Computed values

OH-terminated amorphous SiO2 (4.1 OH nm⁻²), tricarbonyl(cycloheptatriene)molybdenum adsorbed on a full inhibitor layer of trimethoxy(propyl)silane (bound by Si(nPr)(OMe)3 + H* → SiC5H13O2* + CH4O; 2.8 per nm²), less one molecule per cell,, lateral cell area 1.45 nm², under 10 Pa of gas / transition-state theory on ωB97M-V//r2SCAN+rVV10 (remark: not checked against measurements; one patch of a glass that a learned potential made; the slab has a lower form; with estimated vibrations) / log10 of the equilibrium site occupancy (fraction of sites) by the intact molecule at 250 °C, neglecting reactions -5.0